Calculated properties

Ru9Ir7 (P3m1) by v2-sregTM => electronic density of states near the Fermi level (within about 0.4 eV) 0.934 states/eV per atom
MnGa2O4 (manganese gallate) (I-4, no. 82), neutral missing O atom, periodic cell with 35 atoms by r2SCAN+rVV10 => net spin magnetization integrated over the cell 25 μB, highest spin moment of any atom 4.258 μB